{"formula": "monoclinic zirconia", "sg": "P2₁/c", "case": "complex formed by Y at the Zr position and F at the O position, charge -1, spin 1/2, on the O site with 3 Zr at a mean 2.09 Å, about C1 symmetry, nucleus: Zr with 7 O at 2.05 to 2.29 Å, 5.71 Å from the atom with the most spin", "xc": "DFT-HSE06", "remark": "hardly checked against measurements for such a metal; much of the isotropic part may be the PAW potential's error; the isotropic part is numerically unsure by about 3 MHz; the orbital term is left out, and may be large; the isotropic part lacks core polarization", "isotropic component of the ⁹¹Zr hyperfine tensor [MHz]": -6.69}